Calculated properties

1. tetragonal Ir₄HfY₂Ge₃ [P4̄m2]: DFT (r2SCAN) ⟨ε2^inter⟩ (800–2500 nm) 25
2. Cu2HfSn [P63/mmc]: DFT (r2SCAN) ħω_p (intraband, unscreened) 2.98 eV, lowest plasmon energy ħω_pl 14.01 eV, solar-weighted absorptance of an optically thick sample 48 %, visible transmittance T_vis at a film thickness of 10 nm 16 %, width of the hyperbolic region 0.00 eV, ⟨ε2^inter⟩ (800–2500 nm) 21
3. tetragonal C₂₄H₂₀BNa [I4̄2m]: r²SCAN+rVV10 number of 2p electrons per boron atom in filled states 2.3, occupied B 2p band centre relative to the VBM -3.46 eV, number of 2p electrons per carbon atom in filled states 3.2, occupied C 2p band centre relative to the VBM -4.59 eV, number of 1s electrons per hydrogen atom in filled states 0.7, occupied H 1s band centre relative to the VBM -5.42 eV
4. monoclinic Nb₂MgSe₄ [C2/m]: DFT (r2SCAN) ΔEf -1.1 eV/atom
5. tetragonal Pt₁₄NiV [P4/mmm]: DFT (r2SCAN) ⟨V_Bader⟩(V) 8.8 Å^3, ⟨V_Bader⟩(Ni) 9.8 Å^3, ⟨V_Bader⟩(Pt) 15.7 Å^3
6. cubic Ni₆Eu₃Si₂ [Im3̄m]: DFT (r2SCAN) shortest Ni–Si distance 2.42 Å, shortest Eu–Ni distance 2.87 Å
7. cubic MnMgO₂ [Fd3̄m]: r²SCAN+U average QTAIM charge of Mg 1.75 e, average QTAIM charge of Mn 1.47 e, average QTAIM charge of O -1.61 e
8. triclinic Cu₂AgCl₆ [P1̄]: r²SCAN+rVV10 mean atomic volume 22 Å^3/atom
9. NaTl5I6 [C2/m]: r²SCAN+rVV10 E above hull 22 meV per atom, cohesive energy Ec 2.63 eV/atom, crystal density 6.18 g/cm³, E_form (SOC) -0.755 eV/atom
10. Nb5Ga2Sn [Fmmm]: DFT (r2SCAN) optical reflectivity R at 450 nm 53 %, optical reflectivity R at 550 nm 53 %, optical reflectivity R at 633 nm 54 %, optical reflectivity R at 650 nm 54 %
11. monoclinic NiBa₂Sb₂ [C2/m]: r²SCAN+rVV10 ⟨ε2^inter⟩ (800–2500 nm) 11
12. trigonal Zr₄CSb₂N [P3̄m1]: DFT (r2SCAN) plasma frequency 3.78 eV, vF,rms 4.60 ×10⁵ m/s, electrical resistivity times electron MFP 17.6 ×10⁻¹⁶ Ω m², ωp,min 3.20 eV, max. plasma freq. 4.03 eV, figure of merit ρλ along the optimal transport axis 14.9 ×10⁻¹⁶ Ω m²
13. orthorhombic Ir₃RhNb₂ [Cmmm]: DFT (r2SCAN) ε2 at 3 eV excluding the intraband (Drude) term 33, ε2 at 5 eV excluding the intraband (Drude) term 14
14. triclinic C₂H₉CoNO₇P₂ [P1̄]: r²SCAN+U+rVV10 shifted to the HSE06 gap static refractive index n(0) 1.64, clamped-ion dielectric permittivity ε(∞) 2.69, real refractive index (589 nm) 1.65, birefringence in the long-wavelength limit 0.030, birefringence at a wavelength of 589 nm 0.031, Abbe coefficient 66
15. orthorhombic Zn₄AgIrLa₂ [Amm2]: DFT (r2SCAN) plasma frequency 3.31 eV, vF,rms 4.11 ×10⁵ m/s, electrical resistivity times electron MFP 19.7 ×10⁻¹⁶ Ω m², ωp,min 2.68 eV, max. plasma freq. 3.96 eV, figure of merit ρλ along the optimal transport axis 14.5 ×10⁻¹⁶ Ω m²
16. Ta2SeS3 [P-6m2]: r²SCAN+rVV10 worst-axis ρ0λ 125 ×10⁻¹⁶ Ω m², spin polarization P of the electric current 13 %